Mn at the Σ11 (113)[11̄0] STGB of Cu (fcc), substitutional at Cu site, 4.72 solute atoms/nm² by LDA + Landauer transport (remark: the same calculation in r2SCAN missed its lab check on pure metals' clean boundaries; what a magnetic solute adds depends strongly on the functional; may not be converged) => specific resistance added to the clean boundary's 0.22 fΩ m², specific resistance 0.283 fΩ m², mean electron reflection probability 24.4 %, Landauer conductance per area 0.8598 ×10¹⁵ S/m²
In-Ga-Zn oxide (amorphous, 4:2:3 metal atomic ratio), Zn atom (bonded to 5 O; 3.77 Å from the defect) at an O vacancy (charge +2; the missing O was bonded to 2 In and 2 Zn; nearest metals In at 2.2 Å, Zn at 2.3 Å, Zn at 2.4 Å, In at 2.5 Å and In at 3.4 Å) by r²SCAN (remark: not checked against measurements; a learned potential made the glass; without the cell's charged background, about 0.2 eV higher per unit of positive charge; with the core hole its sign may differ) => initial-state Zn 1s binding-energy shift (relative to its element's mean in the defect-free film) 0.04 eV, initial-state Zn 1s binding-energy shift (relative to the same atom without the defect) 0.15 eV
aqueous-phase ligand substitution step [Zn(NH₃)(H₂O)₅]²⁺ + NH₃ ⇄ [Zn(NH₃)₂(H₂O)₄]²⁺ + H₂O by ωB97M-V/C-PCM//B3LYP-D4 with no outer waters (remark: the same calculation in ωB97M-V/SMD missed its lab check) => log10 of the binding constant at 25 °C 4.4
layer of atomically adsorbed carbon on the (110) face of tetragonal MoSi₂ terminated by molybdenum and silicon, 1.25 nm² surface supercell by r²SCAN+rVV10//rev-vdW-DF2 (remark: not checked against measurements; the surface itself rearranges; lies above a mixture of thinner and denser layers in rev-vdW-DF2) => mean formation energy per adsorbate (5.6 per nm², against CH4(g) and H2(g)) 2.35 eV
SiMe3(NMe2) adsorbed on Si(100)-(2×1), with one Cl on each dimer atom, molecular adsorption, coverage 0.85 nm⁻² by r²SCAN+rVV10 (remark: not checked against measurements) => adsorption energy (negative if bound) -0.47 eV
baddeleyite-type hafnium(IV) oxide, gold at the hafnium position (Au(Hf)), most stable configuration of each charge state by r²SCAN (remark: not checked against measurements) => lowest principal value of the elastic dipole (positive if it expands the crystal) (charge -1, Fermi level at the valence band top) 1.9 eV, middle principal value of the elastic dipole (positive if it expands the crystal) (charge -1, Fermi level at the valence band top) 6.6 eV, highest principal value of the elastic dipole (positive if it expands the crystal) (charge -1, Fermi level at the valence band top) 12.5 eV
reaction Ru(Me-amd)2(CO)2(g) + SiH4(g) → Ru(s) + SiH3N(C(CH3)(NCH3))(CH3)(g) + CH3NHCHCH2(g) + CH2NH(g) + 2 CO(g), Me-amd: N,N'-dimethylacetamidinate by RPBE//rev-vdW-DF2 (remark: this method missed its lab check, putting depositions too far uphill) => electronic reaction energy 1.95 eV, reaction free energy with each gas at 1 bar (200 °C) -0.38 eV, reaction free energy with each gas at 1 bar (300 °C) -0.84 eV, reaction free energy with each gas at 1 bar (400 °C) -1.29 eV
fluorinated MgO (111) facet (13.1 bridging F/nm² before exchange) that has lost 6.6 O/nm² and gained 2 F for every O lost, surface unit cell of 0.92 nm² by r²SCAN+rVV10 (remark: a rebuilt layer, which a real surface needn't reach) => mean Bader charge before the modification (lifted surface Mg bonded to 2 F of the added atoms) 1.76 e, mean Bader charge after the modification (lifted surface Mg bonded to 2 F of the added atoms) 1.79 e, mean length of the intact back bonds to F before the modification (lifted surface Mg bonded to 2 F of the added atoms) 1.964 Å, mean length of the intact back bonds to F after the modification (lifted surface Mg bonded to 2 F of the added atoms) 2.018 Å
amorphous InGaZnO₄ cooled from the melt at 270 K/ps, Zn atom (bonded to 4 O; 3.19 Å from the defect) (the lower in coupling of 2 such) at an O vacancy holding two H (charge +2; as one H on metal and a hydroxyl; the missing O was bonded to 3 Zn; nearest metals Zn at 1.8 Å, Zn at 2.2 Å, Zn at 2.5 Å, Zn at 3.2 Å and In at 3.7 Å) by HSE06 on r²SCAN geometries (remark: such values missed their lab check; a learned potential made the glass) => quadrupole coupling C_Q of ⁶⁷Zn 17.1 MHz
perovskite-structured CaZrO₃, (001)-oriented film under -3% biaxial strain, space group P21/m, pseudocubic setting with a ≤ b by PBEsol on r²SCAN+rVV10 geometries (remark: this method missed its lab check) => optical permittivity along a 4.73, optical permittivity along b 4.62, optical permittivity along c 4.76
Ca and Ge co-doped wurtzite GaN (16.7% and 16.7% of cation sites, respectively), fully relaxed, single Ga₃₂Ca₈Ge₈N₄₈ SQS, single domain by HSE (remark: not checked against measurements) => piezoelectric constant e33 0.77 C/m², piezoelectric constant e31 -0.43 C/m², piezoelectric constant e15 -0.29 C/m², piezoelectric constant e31,f of a clamped film -0.70 C/m²
benzaldehyde adsorbed on β-Si3N4(0001) with 6.0 NH2 and 6.0 NH per nm², molecular adsorption, coverage 0.67 nm⁻² by rev-vdW-DF2//r²SCAN+rVV10 (remark: not checked against measurements) => adsorption energy (negative if bound) -0.47 eV
gaseous IrCl3(NH2), name: amidotrichloroiridium by ωB97M-V//ωB97X-D3(BJ) => Ir 5d share of the orbital emptied by vertical ionization 51 %, Cl 3p share of the orbital emptied by vertical ionization 46 %, root-mean-square radius of the orbital emptied by vertical ionization 1.9 Å
bare Rh(111) substrate, ordered monolayer of the thiol C4H10S (R-SH → RS* + ½ H2, R = butyl) by optB88-vdW on rev-vdW-DF2 geometries (remark: not checked against measurements; a small difference, which magnifies errors) => reaction energy per added molecule (on going from 4.02 to 4.60 per nm², negative if favourable) -1.9 eV, reaction energy per added molecule (on going from 4.60 to 5.36 per nm², negative if favourable) -1.6 eV
gaseous BHF, name: fluorohydridoboron by PBE0-D3(BJ)//ωB97X-D3(BJ) => adiabatic ionization energy 8.10 eV
H loss from adsorbed MoO₂(NH₃)Br to give MoO₂(NH₂)Br* and H* on β-Mo₂N(001) with Mo/N termination by r²SCAN+rVV10//rev-vdW-DF2 (remark: the same calculation in rev-vdW-DF2 missed its lab check) => activation barrier from the adsorbed reactant 0.54 eV